First-principles data

PBEsol on HSE06 geometries predicts that the S_{O}–Fᵢ complex in monoclinic HfO₂ (No. 14) (charge 0, spin 1/2, on the O site with 3 Hf at a mean 2.08 Å, about C1 symmetry, nucleus: Hf with 6 O at 2.12 to 2.31 Å, 1 F at 2.24 Å and 1 S at 2.45 Å, 2.45 Å from the atom with the most spin) (remark: this charge is never the stable one; the isotropic part lacks core polarization) has an A_iso(¹⁷⁷Hf) of 17.0 MHz and a ¹⁷⁷Hf dipolar HFC A_dip (A∥ = A_iso + 2A_dip) of 2.37 MHz.